Task: estimate the r2SCAN with hybrid band edges result for the a-La₀.₈Al₀.₂O₁.₅–4H-SiC interface (remark: a learned potential made the glass).
Answer: valence band discontinuity ΔEv (positive if higher in 4H-SiC) 1.82 eV